DFT results

ωB97M-V/SMD//B3LYP-D4 predicts that OH⁻-induced Si–Si cleavage of Si(OH)₃-SiF₃ in water (cluster model for Si) (associative attack at 1 molar etchant, with 3 more water molecules included explicitly) (remark: this method missed its lab check; in ωB97M-V/SMD it lies below a neighboring minimum, so is no barrier from that side) has a ΔG(TS3, 2 H transfers) vs. separated reactants at 25 °C of -17.8 kJ/mol.
ωB97X-D3(BJ) predicts that the gas-phase abstraction reaction of O atoms with Nb(CH₃)₃Cl₂ to give Nb(CH₂)(CH₃)₂Cl₂ and OH has an entropy change from separated reactants to the triplet-path TS at 298 K and 1 bar of -99.5 J/(mol K) and a ΔE_ZPE (triplet TS minus separated reactants) of -14.3 kJ/mol.
r2SCAN+rVV10 predicts that the reaction Zr* + F* + Ga(NMe2)3(g) → Zr(NMe2)* + GaF(NMe2)2(g) at a top Zr atom (originally bonded to 6 F; already out on the surface, 6.4 Å from its lattice site) on fluorinated monoclinic ZrO₂(1̄11) surface at a F coverage of 18.0 nm⁻² (1.33 nm² cell of a rebuilt version of the surface) (remark: not checked against measurements; includes a rearrangement of the surface; the surface has many rebuilt forms, and lower ones may exist; the surface is metastable, as it has a lower form) has a reaction energy of ligand uptake of -0.01 eV.
PBEsol on rescaled r2SCAN geometries gives chlorine in an interstitial position (Clᵢ) in moly disilicide in I4/mmm, tetragonal (alternative low-energy site, Cl kicks out a host Si atom and occupies its site, coordinated by 5 Mo and 5 Si, 0.22 Å from the nearest ideal Si position, with host Si displaced off-lattice) (remark: not checked against measurements) an energy above the r2SCAN ground-state configuration (Cl coordinated by 2 Mo and 6 Si, ZPE not included) of 0.48 eV.
DD-r2SCAN gives Be on Ga's site next to Ca on Ga's site in wurtzite GaN in P63mc (in its lowest form at each charge) (remark: the pair may not be bound; its two charges lie on unlike sites or axes; not checked against measurements) a (-/2-) CTL above the VBM of 1.74 eV, a pressure dependence of the (-1/-2) level above E_V, d(E_T − E_V)/dP of 8 meV/GPa and a pressure coefficient of E_C − ε(-1/-2) of 30 meV/GPa.
optB86b-vdW predicts that the 2D heterojunction of monolayer HfSe₂ and polar α-In₂Se₃-structured monolayer Ga₂Se₃ (1×1 cell on a 1×1 polar layer, mismatch taken up by the polar layer, as its dipole flips from pointing away from HfSe₂ to pointing at it) (remark: not checked against measurements; rough, as the gap is nearly or fully closed; sensitive to the choice of valence shells) has an energy change ΔE of 0.51 meV/Å².
PBEsol ΔSCF on r2SCAN+rVV10 geometries gives a surface Cu atom (bonded to H and 9 Cu, and to B of the adsorbate; 0.1 Å above the adsorbate-free surface's top heavy atom) beside the adsorbed product of the step BH3 → BH2* + H* on clean Cu(111) surface (surface coverage 1.14 nm⁻²) (remark: its lab check passed, but had no case like this; the product may have lower forms) a Cu 2p3/2 core-level binding energy relative to E_F (calibrated against one experimental peak) of 933.04 eV and an E_B(Cu 2p3/2) − E_B(substrate Cu 2p3/2) of 0.23 eV.
RPBE//rev-vdW-DF2 gives Si₃H₈* scission to SiH₃SiH₂SiH₂* + H* on Si-terminated CoSi₂ (111) precovered by 4.0 C5H5 (Cp) nm⁻² (lateral cell area: 1.49 nm²) (remark: the layer has a lower arrangement that the search missed) an energy of the activated complex relative to the reactant in the gas phase of 2.30 eV.
transition-state theory on RPBE with PBEsol's prefactor predicts that a single Pt adatom at a close-packed step of Nb(110) (remark: the same calculation in r2SCAN+rVV10 missed its lab check on barriers; the slab's magnetism may be an artefact; the prefactor is assumed, and may be tenfold off) has an exchange-mediated step-descent rate per path, 25 °C of 0.39 s⁻¹, an exchange-mediated step-descent rate per path, 100 °C of 130 s⁻¹, an exchange-mediated step-descent rate per path, 250 °C of 90000 s⁻¹ and an exchange-mediated step-descent rate per path, 400 °C of 3.4e+06 s⁻¹.
r2SCAN with a full core hole predicts that an O atom (neighbours Ga at 1.86 Å (which has 4 O), Ga at 1.90 Å (5 O), Ga at 1.99 Å (5 O)) in Ga-Zn-O in the amorphous phase (Ga:Zn at. ratio 5:1) (pristine, quenched model 5, 1 eV broadening, energies calibrated against the measured ZnO peak) (remark: such values missed their lab check; a learned potential made the glass) has an energy of the 5th of 5 peaks in the oxygen K-edge X-ray absorption spectrum of 546.0 eV.
hybrid DFT (HSE06) predicts that Si on Hf's site next to W on Hf's site in monoclinic HfO2 in P21/c (charge -1, spin 1/2, about C1 symmetry, nucleus: W with 7 O at 2.04 to 2.18 Å, part of the defect and with the most spin) (remark: transition-metal guests' couplings missed their lab check; may be spin-contaminated; much of the isotropic part may be the PAW potential's error; the PAW potential made test molecules' isotropic parts too large; the orbital term is left out, and may be large; the isotropic part lacks core polarization; in a test radical the isotropic part was over 25% off the all-electron value) has a ¹⁸³W Fermi contact coupling a_iso of -360 MHz.
HSE06-D3(BJ)//r2SCAN+rVV10 with a ωB97M-V cluster correction gives the reaction O-H* + Si2Cl6 + NH3 → O-Si(SiCl3)Cl2* + NH3·HCl (first ligand exchange; SiCl3 = trichlorosilyl) on SiO₂(101) (α-cristobalite, 4.9 single silanols/nm²) (lateral cell size 1.63 nm²) (remark: r2SCAN+rVV10 missed its lab check on barriers; the saddle covers only part of the step) an activation energy from the adsorbed state of 0.34 eV and an E_TS relative to the separated reactants of -1.07 eV.